First-principles data

1. vacancy-compensated Mg-doped Pca2₁ Hf$_{0.5}$Zr$_{0.5}$O$_{2}$, Mg on 3.12% of cation sites and vacancies on 1.56% of O sites, Zr$_{16}$Hf$_{15}$MgO$_{63}$ SQS (one configuration), (111) film strained biaxially by -2%, collective polarization reversal, o-t-o path: r2SCAN+rVV10 (remark: the tetragonal structure is distorted) mean anion–cation relative displacement 0.556 angstrom, mean effective charge of an anion over its switching displacement -1.97 e
2. a-Si$_{3}$N$_{4}$ surface at coverages of 4.3 nm⁻² for NH$_{2}$ and 4.3 nm⁻² for NH, etch step (*N)2(*NH)SiF + HF(g) → (*N)2SiF2 + *NH2 (HF breaking the Si-N back bond (to *NH)), at the Si atom initially bonded to one F (1.61 Å) and three N (1.70, 1.78, 1.82 Å), 1.70 Å bond cleaved, 1.16 nm² surface cell: r2SCAN+rVV10 (remark: one patch of a glass that a learned potential made; one site of one small amorphous model; the surface is metastable, as it has a lower form) ZPE correction to the reactant adsorption energy 0.09 eV
3. the reaction Ta(NH2)F2* → TaF2* + NH2* on N-terminated ε-TaN(10-11): optB88-vdW//rev-vdW-DF2 (remark: this method puts whole depositions too far uphill) reaction energy with each species adsorbed separately -0.26 eV
4. cyclo[C(O)CCHCH$_{2}$CCHCHCH$_{2}$]* → cyclo[CCCH$_{2}$CHCHCCH$_{2}$CH]* + O* on Rh(211): optB88-vdW//rev-vdW-DF2 (remark: not checked against measurements) reaction energy with each species adsorbed separately -0.03 eV
5. amorphous In-Ga-Zn oxide (In:Ga:Zn = 2:2:1), In atom (bonded to 5 O; to 6 O without the defect; 3.27 Å from the defect) at interstitial H (charge +1; as a hydroxyl; nearest metals In at 2.5 Å, In at 2.7 Å, In at 2.7 Å, In at 2.7 Å and Zn at 2.7 Å): HSE06 on r2SCAN geometries (remark: such values missed their lab check, which had only other elements; a learned potential made the glass; includes a lasting rearrangement of the glass) ¹¹⁵In quadrupolar coupling constant C_Q -342 MHz
6. reaction [Ga(OH)$_{2}$(H$_{2}$O)$_{4}$]⁺ ⇌ [Ga(OH)$_{3}$(H$_{2}$O)$_{2}$] + H$_{2}$O + H⁺ in aqueous solution: LC-ωPBE-D3(BJ)/SMD//B3LYP-D4 with no outer waters and a literature proton hydration energy (remark: the same calculation in ωB97M-V/SMD missed its lab check; the method's mean absolute error on like measurements is 4.1 log units) pK_a at 25 °C 1.0
7. OH-terminated amorphous TiO$_{2}$ (4.1 OH nm⁻²), reaction O-H* + Ru(EtCp)(dmpd) → O-Ru(EtCp)* + Hdmpd (Ru(EtCp)(dmpd) = (2,4-dimethylpentadienyl)(ethylcyclopentadienyl)ruthenium), lateral cell area 1.46 nm², under 10 Pa of gas: transition-state theory on HSE06-D3(BJ)//r2SCAN+rVV10 (remark: not checked against measurements; one patch of a glass that a learned potential made) Arrhenius activation energy for desorption of the gaseous product at 250 °C 1.72 eV, lg(k$_{des}$/s⁻¹) for gaseous product desorption, T = 250 °C 3.8
8. an adatom of Bi on free-standing monolayer 2H-WS2: r2SCAN+rVV10 (remark: such values missed their lab check) (0/+1) defect level above the top of the valence band 0.44 eV, (0/+1) defect level below the bottom of the conduction band 1.54 eV, (+1/0) charge transition level relative to the vacuum level -5.52 eV